Simulation summary

Within HSE06, CaCdP (C2/m) is found to have a median energy of the optical transitions of 4.071 eV. Within SevenNet-0+D3(BJ) (machine-learned potential), NbSeSH (R3m, no. 160) (1/1 superlattice) is found to have a shear modulus (Hill average) of 19.29 GPa, a Young's modulus (Hill average) of 53.01 GPa, an elastic constant C11 of 209.7 GPa, an elastic constant C12 of 154.1 GPa, an elastic constant C13 of 16.10 GPa and an elastic constant C33 of 53.08 GPa.